Computed values

Compound	Space group	Case	Method	Formation energy E$_{f}$ [eV]
LaPd$_{2}$Ga$_{2}$	#129	neutral missing Pd atom, 2a site (0.75, 0.25, 0), Pd-rich conditions	r²SCAN	1.42
MgCd$_{4}$O$_{5}$	#82	neutral missing Mg atom, at the Mg-rich extreme	r²SCAN	9.31
ScSiSe$_{3}$	#148	neutral missing Si atom, at the Si-rich extreme	r2SCAN+rVV10	2.86
Ag$_{2}$Ti$_{4}$O$_{9}$	#12	neutral missing O atom, Wyckoff position 4i (0.48, 0, 0.14), O-rich limit	r²SCAN	3.63